When CsCdTlCl6 (space group P312) is calculated with MACE-MPA-0 (machine-learned potential), the formation energy is -1.3 eV per atom.
When tetragonal MgYGe (space group I4/mmm, tetragonal) is calculated with hybrid DFT (HSE06) (remark: doubtful: it includes the strain energy of another functional's geometry), the formation energy is -0.8 eV per atom.
When CuAg3O4 (space group Fmmm) is calculated with hybrid DFT (HSE06) (remark: doubtful: it relaxed to a cell whose proportions differ from the given one's by over 8%), the formation energy is 0.0 eV per atom.
We ran hybrid DFT (HSE06) on Ba2SeTe (space group Pmmn) and found that its formation energy is -2.2 eV per atom.
We ran vdW-DF-cx on ilmenite-type magnesium metagermanate (space group R$\bar{3}$, rhombohedral) (remark: doubtful: it includes the strain energy of another functional's geometry) and found that its formation energy is -2.3 eV per atom. Experimentally, MgGeO3 (phase not stated) has a formation enthalpy of -1208.3 kJ/mol (298 K).
When monoclinic Nb$_2$MoWSe$_8$ (space group Pm, monoclinic) is calculated with rev-vdW-DF2, the formation energy is -0.7 eV per atom.
We ran N12 on monoclinic ordered ZrS0.5Se0.5Te (space group Pm, #6) (remark: doubtful: it includes the strain energy of another functional's geometry) and found that its formation energy is -1.1 eV per atom.
When tetragonal BaAu$_2$Ga$_2$ (space group I4/mmm, tetragonal) is calculated with DFT (r2SCAN), the formation energy is -0.6 eV per atom.
We ran r2SCAN+D4 on a two-dimensional structure of orthorhombic arsenic dioxide (AsO$_2$) (space group Pnma, orthorhombic) (layer number N = 1) (remark: doubtful: it includes the strain energy of another functional's geometry) and found that its formation energy is -1.1 eV per atom.
When TaRu2In (space group Fm-3m) is calculated with DFT (r2SCAN), the formation energy is -0.4 eV per atom.
We ran DFT (LDA) on HT-TiPtGe (space group Pnma) (remark: doubtful: it includes the strain energy of another functional's geometry) and found that its formation energy is -0.8 eV per atom.
When orthorhombic Co$_2$Te$_2$ClBr (space group Pmm2, orthorhombic) is calculated with rVV10, the formation energy is -0.4 eV per atom.